First-principles data

Compound, Space group, Method, Formation energy [eV/atom]
Mg4Au2Ge, R-3m, r²SCAN, -0.4
SrNi2Cu4, I4/mmm, r²SCAN, 0.1